Computed values

B4C4Nb7(001) slab [No. 71], top layer NbC, then NbC and Nb by r²SCAN → electron work function 3.15 eV
anatase (O2Ti), O vacancy neighboring O-site N by r²SCAN (remark: N_O–v_O(+7) may not be converged; N_O–v_O(+1) is lower with its parts further apart; a level of N_O–v_O may be missing) → (+1/+7) charge transition level above the VBM 1.20 eV
Hf0.875Nb0.125O2 [No. 14], randomly substituted solid solution by r²SCAN → mean separation between nearest-neighbor hafnium and oxygen atoms 2.14 Å, mean separation between nearest-neighbor niobium and oxygen atoms 2.13 Å
La3O24Y13(21-1) slab [No. 5], top layer 3 O, then 6 O, from the bulk band edges by HSE → conduction band minimum below the vacuum level 1.22 eV
ordered CuIn0.5Al0.5Se2(102) slab [No. 82], top layer Se, then Cu2InAlSe2, from the bulk band edges by r²SCAN → conduction band minimum below the vacuum level 4.54 eV
Fe0.5Pb0.5Pt3 [No. 221], randomly substituted solid solution by r²SCAN → formation energy per atom -0.19 eV/atom
Bi2Mg2Yb(11-21) slab [No. 164], top layer Mg, then Bi by r2SCAN+rVV10 → surface energy per unit area 0.89 J/m^2
3C-CSi, Si-site In, in the growth that favours it most by r2SCAN with HSE06 band edges (remark: further charges may be stable) → defect formation energy at mid-gap 3.71 eV
CN4Si2 [No. 41], N-site S, site 8b at 0.03 0.09 0.06 by HSE → (0/+1) charge transition level above the VBM 2.66 eV, (0/+1) charge transition level below the CBM 3.13 eV, (-1/0) charge transition level above the VBM 3.77 eV, (-1/0) charge transition level below the CBM 2.02 eV
Ag2MgSnSe4 [I-4], (112) surface, ending in 3 Se (out of 4 Se) over Ag2MgSn and, on the other side, ending in Se (out of 4 Se) over Ag2MgSn by r2SCAN+rVV10 → mean E_surf 0.60 J/m^2, occupied surface-state energy relative to the VBM 0.41 eV, mean direction-averaged surface stress (tensile positive) 0.0 N/m
S8V5 [No. 149] by r2SCAN+rVV10 → exfoliation energy normalised by in-plane area 28.1 meV/Å^2, exfoliation energy 19 meV atom⁻¹, monolayer density of states at the Fermi level 0.21 per eV per atom, monolayer work function 6.15 eV, single-layer thickness (outermost atoms, center to center) 20.80 Å
O3PbTi [No. 15], Ti vacancy, site 4e at 0 0.7 0.25 by r2SCAN with HSE06 band edges → (0/+1) charge transition level above the VBM 0.67 eV, (0/+1) charge transition level below the CBM 3.18 eV, (-1/0) charge transition level above the VBM 1.33 eV, (-1/0) charge transition level below the CBM 2.52 eV, (-2/-1) charge transition level above the VBM 1.43 eV, (-2/-1) charge transition level below the CBM 2.42 eV
Cs5BiMo4O16 [C2/c], Nb on Mo's site, site 8f at 0.21 0.31 0.64 by r2SCAN with HSE06 band edges (remark: further charges may be stable) → unpaired electron count at charge +2 1, unpaired electron count at charge +1 0.00, unpaired electron count at charge 0 1, unpaired electron count at charge -1 0.00
ScGa7N8 [Cm], (001) surface, ending in ScGaN2 over Ga2N2 and, on the other side, ending in Ga2N2 over Ga2N2 and Ga2N2 by r²SCAN → mean E_surf 1.69 J/m^2, occupied surface-state energy relative to the VBM 0.36 eV, onset of empty surface states below the bulk CB edge 0.27 eV, mean direction-averaged surface stress (tensile positive) -0.1 N/m
HgBeSe2 [I-42d], self-trapped electron by r²SCAN (remark: no self-trapped carrier was found) → polaron self-trapping energy 0.00 eV
Ag3NbS2Se2 [No. 35], Se vacancy by HSE → (-1/0) charge transition level above the VBM 2.25 eV, (-1/0) charge transition level below the CBM 0.03 eV
CdMg2S2Se [No. 36], electron self-trapping by r2SCAN+rVV10 (remark: no self-trapped carrier was found) → polaron self-trapping energy 0.00 eV
ordered Hg0.4Cd0.6Se0.2S0.8(001) slab [No. 119], top layer a half-occupied layer of Hg, then S and, on the other side, top layer a half-occupied layer of Hg, then Se by r2SCAN+rVV10 → mean E_surf 0.28 J/m^2, mean direction-averaged surface stress (tensile positive) 0.2 N/m
Cs3LiTi7O16 [P1], interstitial Cs, in the growth that favours it most by r2SCAN with HSE06 band edges (remark: further charges may be stable) → defect formation energy at mid-gap 0.17 eV
Ag2ZrF6 [P42/mnm], (110) surface, ending in F over 2 F, from the bulk band edges by HSE → ionization energy 8.25 eV
tau-boride Al3B6Co20, neutral B vacancy, B-rich by r²SCAN → unrelaxed defect formation energy 1.89 eV, change in total magnetization 3.4 Bohr magnetons
O6Se2Ti [No. 14] by r²SCAN → calculated smallest direct gap 2.95 eV
O25Ta9V [No. 82], vanadium-on-Ta antisite, site 8g at 0.12 0.68 1.0 by HSE → (-1/0) charge transition level above the VBM 2.11 eV, (-1/0) charge transition level below the CBM 1.94 eV, (-2/-1) charge transition level above the VBM 3.03 eV, (-2/-1) charge transition level below the CBM 1.02 eV
C20H14N2O2 [No. 2] by r2SCAN+rVV10 → formation energy per atom -0.08 eV/atom